Computed values

1. Ti₃N₂O₃ (Cm, #8), under biaxial strain of +0.5% in the (010) plane: r²SCAN electron effective mass 0.95 m_e
2. ZrTa₃Si₄ (Pm, #6): PET-OMat-S (machine-learned potential) volume 15.9 Å³/atom